Simulation summary

1. zinc-blende GaAs [F-43m], Pd on Ga's site, charge 0, spin 3/2, about Td symmetry: r2SCAN on HSE06 geometries (remark: the ground state is unsure) net unpaired spin on all arsenic atoms combined 1.74 electrons, net unpaired spin on all gallium atoms combined 0.41 electrons, net unpaired spin on all palladium atoms combined 0.85 electrons